| Compound | Space group | Theory | E$_{form}$ [eV atom⁻¹] |
|---|---|---|---|
| In$_{7}$GaNSb$_{7}$ | Cm | PBEsol | 0.02 |